DFT results

| compound | system | method | remark | result |
|---|---|---|---|---|
| polar o-HfO2 with 3.12% of the cations replaced by Mg and 1.56% of the O sites left vacant as compensation | (001) film, +3% biaxial strain, Hf31MgO63 SQS cell, homogeneous polarization switching via the tetragonal phase | PBEsol | not checked against measurements; the tetragonal structure is no minimum here, so the path may pass by others | energy of the switched state referenced to the as-built state, dopants staying on the same sites 7.9 meV per formula unit; Ps along c (ΔP/2) 38.6 μC/cm² |
| polar orthorhombic ZrO2 with Ti substituting for 6.25% of the cations | (001) film, +2% biaxial strain, Zr30Ti2O64 SQS cell, homogeneous polarization switching via the tetragonal phase | LDA | not checked against measurements; the tetragonal structure is no minimum here, so the path may pass by others | energy of the switched state referenced to the as-built state, dopants staying on the same sites 3.0 meV per formula unit; Ps along c (ΔP/2) 47.9 μC/cm² |
| polar orthorhombic Hf0.5Zr0.5O2 with Ti substituting for 6.25% of the cations | zero external stress, one special quasi-random Hf15Zr15Ti2O64 cell, domain-wall-free switching with interchange of the spacer and polar layers | r²SCAN | not checked against measurements | energy of the switched state referenced to the as-built state, dopants staying on the same sites 0.0 meV per formula unit; Ps along c (ΔP/2) 50.4 μC/cm² |
| polar o-Hf0.5Zr0.5O2 with 3.12% of the cations replaced by Be and 1.56% of the O sites left vacant as compensation | zero external stress, one special quasi-random Zr16Hf15BeO63 cell, domain-wall-free switching with interchange of the spacer and polar layers | r²SCAN | not checked against measurements | energy of the switched state referenced to the as-built state, dopants staying on the same sites 4.3 meV per formula unit; Ps along c (ΔP/2) 45.5 μC/cm² |
| polar orthorhombic (Pca21) ZrO2 with Al on 6.25% of the cation sites, compensating vacancies on 1.56% of the O sites and uncompensated vacancies on 1.56% of the O sites | stress-free, one quasi-random Zr30Al2O62 cell, uniform polarization reversal through the tetragonal structure | r²SCAN | not checked against measurements | energy of the switched state referenced to the as-built state, dopants staying on the same sites 59.6 meV per formula unit; Ps along c (ΔP/2) 46.3 μC/cm² |
| polar orthorhombic (Pca21) HfO2 with Si on 6.25% of the cation sites | (111) film at -2% biaxial strain, one quasi-random Hf30Si2O64 cell, uniform polarization reversal with the polar and spacer layers swapping roles | r2SCAN+rVV10 | not checked against measurements | energy of the switched state referenced to the as-built state, dopants staying on the same sites 0.0 meV per formula unit; Ps along c (ΔP/2) 44.1 μC/cm²; out-of-plane Ps 26.5 μC/cm² |
| Hf0.5Zr0.5O2 (polar orthorhombic, No. 29) doped with La on 6.25% of cation sites and F on 3.12% of anion sites | zero external stress, one special quasi-random Hf15Zr15La2O62F2 cell, domain-wall-free switching with interchange of the spacer and polar layers | r2SCAN+rVV10 | not checked against measurements | energy of the switched state referenced to the as-built state, dopants staying on the same sites 31.7 meV per formula unit; Ps along c (ΔP/2) 48.9 μC/cm² |
| polar orthorhombic (Pca21) ZrO2 with Sc on 6.25% of the cation sites and compensating vacancies on 1.56% of the O sites | (001) film at -2% biaxial strain, one quasi-random Zr30Sc2O63 cell, uniform polarization reversal with oxygen crossing the cation planes, through Pbcm | LDA | not checked against measurements | energy of the switched state referenced to the as-built state, dopants staying on the same sites 1.4 meV per formula unit; Ps along c (ΔP/2) 66.8 μC/cm² |
| polar orthorhombic HfO2 with Ce substituting for 3.12% of the cations | zero external stress, one special quasi-random Hf31CeO64 cell, domain-wall-free switching with interchange of the spacer and polar layers | LDA | not checked against measurements | energy of the switched state referenced to the as-built state, dopants staying on the same sites -0.1 meV per formula unit; Ps along c (ΔP/2) 55.5 μC/cm² |
| polar orthorhombic HfO2 with Zr substituting for 75% of the cations | zero external stress, one special quasi-random Zr24Hf8O64 cell, domain-wall-free switching with interchange of the spacer and polar layers | LDA | not checked against measurements | energy of the switched state referenced to the as-built state, dopants staying on the same sites 0.1 meV per formula unit; Ps along c (ΔP/2) 56.5 μC/cm² |
| ZrO2 (polar orthorhombic, No. 29) doped with La and Nb on 12.5% and 12.5% of the cation sites respectively | zero external stress, one special quasi-random Zr24La4Nb4O64 cell, domain-wall-free switching with interchange of the spacer and polar layers | LDA | not checked against measurements; the polar phase is strongly distorted | energy of the switched state referenced to the as-built state, dopants staying on the same sites -7.5 meV per formula unit; Ps along c (ΔP/2) 47.8 μC/cm² |
| polar o-ZrO2 with 3.12% of the cations replaced by Mg and 1.56% of the O sites left vacant as compensation | (111) film, -2% biaxial strain, Zr31MgO63 SQS cell, homogeneous polarization switching via the tetragonal phase | LDA | not checked against measurements | energy of the switched state referenced to the as-built state, dopants staying on the same sites 9.4 meV per formula unit; Ps along c (ΔP/2) 54.2 μC/cm² |